DFT results

Formula & Space group & Method & Remark & ΔE$_{mix}$ vs. P21/m KH$_2$N and P21/m NaH$_2$N [meV atom⁻¹] \\
\hline
KNaH4N2 & Pm & HSE06 & doubtful: it includes the strain energy of another functional's geometry & 19.94 \\